Calculated properties

compound & symmetry & system & experiment & method & result \\
\hline
Rb2TiMo3O12 & C2 & - & - & r²SCAN & density 3.60 g/cm³; energy above competing phases 25 meV/atom; cohesive energy 5.55 eV/atom \\
Cu2Ge3O8 & C2/m & - & - & derived from displacements and Berry phases for the dielectric response (r²SCAN+U) & lowest polar vibration 158 cm⁻¹ \\
cubic lanthanum magnesium manganese hydride (LaMgMnH$_6$) & #216 & - & - & HSE & volume 9.2 Å³/atom \\
hexagonal Re$_4$FeOs$_3$ intermetallic & #187 & - & - & r²SCAN & magnetic moment 0.00 μB/atom \\
tetragonal tantalum tungsten silicide (Ta$_4$WSi$_3$) & #140 & - & - & r²SCAN & bulk modulus 242 GPa \\
cubic cesium sodium iridium fluoride (Cs$_2$NaIrF$_6$) & #225 & (111) surface & - & r²SCAN & ionization potential 3.28 eV \\
BaPbV2O7 & P21/c & - & - & r²SCAN+rVV10 & change of the mean refractive index with pressure 15.05 10⁻³ per GPa; largest stress-optic coefficient 14.57 per TPa; largest acousto-optic figure of merit for longitudinal sound 12.81 10⁻¹⁵ s³/kg; largest Brillouin figure n⁷p²/ρv 400 10⁻⁹ m² s/kg \\
orthorhombic magnesium nickel manganese fluoride (MgNiMnF$_6$) & #31 & (010) surface & - & r²SCAN+U & surface energy 0.78 J/m2 \\
SrO2 & I4/mmm & - & - & r²SCAN, of the electrons alone, at long wavelengths & birefringence 0.082; refractive index 1.761 \\
Zn2FeF6 & C2/m & - & - & r²SCAN+U, from the elastic constants & longitudinal sound speed of a polycrystal 4.37 km/s; shear sound speed of a polycrystal 2.17 km/s; Debye temperature from the elastic constants 297 K \\
orthorhombic lutetium copper oxide (LuCuO$_3$) & #62 & - & - & derived from AMSET without the carriers' screening of phonons (r²SCAN's bands fitted to HSE06's, with spin-orbit coupling), and from the phonons' Boltzmann equation (r²SCAN+U) & peak figure of merit with holes at 600 K for the lattice scaled from 300 K 0.060 \\
Cu2Ta4O11 & P21/c & - & - & Boltzmann equation in r²SCAN+U & share of the lattice thermal conductivity that is tunnelling between modes at 300 K by the Boltzmann equation in r2SCAN+U 45.59 %; mean width of the phonons, as a share of their frequency, in r2SCAN+U at 300 K 4.2 %; mean lattice thermal conductivity in r2SCAN+U at 300 K 1.64 W/(m K) \\
cubic titanium vanadium iron silicide (Ti$_4$V$_4$Fe$_{15}$Si$_9$) & #216 & - & - & r²SCAN & formation energy -0.38 eV/atom \\
rhombohedral lutetium iodide (LuI$_3$) & #167 & - & LuI3 (R-3): formation enthalpy = -556 kJ/mol (298 K) & r²SCAN & formation energy -1.48 eV/atom \\
NaNi4O5 & P-1 & - & - & r²SCAN & volume 9.2 Å³/atom \\
Y6Ni2Rh & Immm & - & - & Meep, on r²SCAN & wire-grid extinction ratio at 193 nm 10.0 dB; wire-grid transmittance at 193 nm 24 % \\